First-principles data

According to PBEsol+D3(BJ), the (010) monoclinic ordered Cd0.75Zn0.25Se surface (Cm, no. 8) (4.2 Å film) has an E_vac − E_VBM of 5.91 eV.